Computed values

* MnTe (Cmc21), +2.4% biaxial strain in the (100) plane, other dimensions held: HSE06 calculated bandgap energy 2.89 eV; vs expt.: unstrained MnTe (NiAs type, P63/mmc): band gap 1.3 eV (bulk crystal)
* Rb2NaRhI2Br4 (C2/m, monoclinic): r2SCAN Γ-point frequency of the computational cell's topmost phonon branch 238.2 cm-1
* rhombohedral InSe: r²SCAN+D3(BJ) cell length a 4.023 Å, c lattice constant 25.32 Å, ρ 5.441 g/cm^3, mean nearest-neighbor separation 2.645 Å, shortest In–X distance (X any atom) 2.644 Å; vs expt.: a = 4, c = 24.946 Å (γ-3R, single crystal), density 5.59 g/cm³ (rhombohedral)
* KRb3Sr4BiAs3 (I4mm, tetragonal): r²SCAN+SOC formation energy per atom -0.93 eV/atom